First-principles data

Calculations on Ti incorporated on the Sb sublattice (Ti(Sb)) (site 2 of 2) in GeBi₂Sb₂Te₇ [P3m1] (site fraction 1/6) with vdW-DF2 (remark: doubtful: it includes the strain energy of another functional's geometry) yield a substitution energy of -0.91 eV.